{"compound": "Fe5Co3", "space_group": "Im-3m", "method": "PBEsol", "elastic shear modulus [GPa]": 114, "Young's modulus [GPa]": 291}
{"compound": "SrTi2O5", "space_group": "Cmcm", "method": "r²SCAN+U", "calculated minimum direct energy gap [eV]": 2.95}
{"compound": "Pt2CuSn", "space_group": "I4/mmm", "method": "r2SCAN", "ρ [g/cm^3]": 15.33, "decomposition energy (negative if stable) [meV atom⁻¹]": 43, "energy of cohesion [eV/atom]": 4.99, "DOS(EF) [per eV per atom]": 0.25}
{"compound": "Pd2S3", "space_group": "Pmmn", "method": "r²SCAN+rVV10", "formation energy [eV/atom]": -0.31}